Simulation summary

compound, symmetry, functional, cell volume per atom [A^3/atom]
Mg2Hg2Se3Te, "R3m, rhombohedral", DFT (PBEsol), 29.1
NaSrZnBi, "F-43m, cubic", HSEsol, 29.0